Computed values

## La4IrPS2 [P2/m]
r2SCAN+rVV10 results
electric field gradient (EFG) V_zz at phosphorus nuclei: -1.37 ×10²¹ V/m²
EFG asymmetry parameter η at the P site: 0.91

## C13H13NO3S [P21]
r2SCAN+rVV10 results
electric field gradient (EFG) V_zz at nitrogen nuclei: -9.61 ×10²¹ V/m²
EFG asymmetry parameter η at the N site: 0.33
abs(C_Q) for N: 4.75 MHz
highest-frequency N NQR line: 3.95 MHz
electric field gradient (EFG) V_zz at sulfur nuclei: 2.36 ×10²¹ V/m²
EFG asymmetry parameter η at the S site: 0.35